Compound	System	Theory	Remark	Binding energy (positive if bound) relative to a free N atom (charge +1 before and after) [eV]	Binding energy (positive if bound) relative to a free N atom (charge 0 before and after) [eV]	Binding energy (positive if bound) relative to a free N atom (Fermi level at the VBM of In0.5Ga0.5As) [eV]
normal As-As bond with an extra N atom near the Al2O3/In0.5Ga0.5As(001) interface with As termination	1.2 Å into the In0.5Ga0.5As from interface 1, the upper As-terminated (001) face of In0.5Ga0.5As against Al2O3	HSE	one site in one model; includes a wider rearrangement of the stack; not checked against measurements	3.79	3.38	3.61